DFT results

When SiH2I2 adsorbed on a full inhibitor layer of (dimethylamino)trimethylsilane (bound by SiMe3(NMe2) + H* → SiC3H9* + C2H7N; 0.7 per nm²) on SiOCH, modeled as methylated amorphous SiO2 with 2.8 Si-CH3 and 1.4 OH per nm² (1.45 nm² periodic slab model) is calculated with rev-vdW-DF2//r2SCAN+rVV10 (remark: not checked against measurements; one patch of a glass that a learned potential made; the slab may have a lower form), the energy change on adsorption of the intact molecule (negative if bound) is -0.48 eV.